DFT results

SnGe7P16 (space group Pm, no. 6) by DFT-r2SCAN → theoretical energy band gap 1.15 eV
CaSnC2O6 (space group R-3, no. 148) by DFT-r2SCAN → theoretical energy band gap 3.97 eV
ZrTe2 (space group P63/mmc) by DFT-HSE06 → theoretical energy band gap 0.00 eV
NbSnCoO6 (space group Pnc2, no. 30) by r²SCAN+U+rVV10 → theoretical energy band gap 1.38 eV
Li2BeSiO4 (lithium beryllium silicate) (space group I-4, no. 82) by DFT-HSE06 → theoretical energy band gap 8.28 eV
Ni8VSi2 (space group Immm, no. 71) by DFT-r2SCAN → theoretical energy band gap 0.00 eV
BiPb2TlO4 (space group Cmm2, no. 35) by DFT-HSE06 → theoretical energy band gap 1.85 eV
Cr2GeO5 (space group C2/c) by r²SCAN+U → theoretical energy band gap 2.82 eV
Ba2Fe3O6(O2) (space group I-42m) by DFT-HSE06 → theoretical energy band gap 3.15 eV
PdK3O2 (space group Pnma, no. 62) by DFT-HSE06 → theoretical energy band gap 1.81 eV
tetragonal magnesium fluoride by DFT-HSE06 → theoretical energy band gap 9.54 eV; vs expt.: band gap = 12.2 eV
TiPtF7 (space group C2/c, no. 15) by HSE06+D3 → theoretical energy band gap 2.73 eV
SnPb3Cs6Te (space group P6_3mc, no. 186) by DFT-HSE06 → theoretical energy band gap 1.36 eV
Ca4MgCo (space group F-43m) by DFT-PBEsol → theoretical energy band gap 0.00 eV
V2SiO4 (space group Imma, no. 74) by DFT-HSE06 → theoretical energy band gap 2.89 eV
WNbZrN5 (space group P2_1/c, no. 14) by DFT-r2SCAN → theoretical energy band gap 1.06 eV
AlZnRu4CrMo (space group P4/mmm, no. 123) by DFT-PBEsol → theoretical energy band gap 0.00 eV
MgSiO3 (space group C2/m) by DFT-HSE06 → theoretical energy band gap 6.57 eV; vs expt.: MgSiO3 (enstatite, Pbca): band gap = 8.8 eV (300 K, normal-incidence specular reflectance)
Ga3Br5 (space group Cmcm, no. 63) by r²SCAN+rVV10 → theoretical energy band gap 2.28 eV
Y5B2 (space group P-6m2) by DFT-r2SCAN → theoretical energy band gap 0.00 eV
HfO(NO3)2 (hafnium oxynitrate) (space group Immm, no. 71) by r²SCAN+rVV10 → theoretical energy band gap 2.69 eV
SiAs2S5 (space group P2_1/c, no. 14) by r²SCAN+rVV10 → theoretical energy band gap 2.18 eV
Ga2IrO6 (space group P312) by DFT-r2SCAN → theoretical energy band gap 0.08 eV
SbPO4 (antimony phosphate) (space group P4/nmm, no. 129) by r²SCAN+rVV10 → theoretical energy band gap 4.00 eV
FeGa2S5 (space group Pnma) by r²SCAN+rVV10 → theoretical energy band gap 0.58 eV
CoF3 (cobalt trifluoride) (space group C2/c, no. 15) by DFT-HSE06 → theoretical energy band gap 4.09 eV
GaRhNiMn4Si (space group Pmm2, no. 25) by DFT-r2SCAN → theoretical energy band gap 0.00 eV
CsPtAg (space group P42/mmc) by DFT-r2SCAN → theoretical energy band gap 0.00 eV
PdCrGe (space group P-62m, no. 189) by DFT-r2SCAN → theoretical energy band gap 0.00 eV
Ti2Ge3SiF18 (space group P-1, no. 2) by DFT-HSE06 → theoretical energy band gap 5.17 eV
PbBi2MgO8 (space group P-1) by DFT-HSE06 → theoretical energy band gap 1.02 eV
Sn3Co3As4 (space group Pbca, no. 61) by r²SCAN+rVV10 → theoretical energy band gap 0.00 eV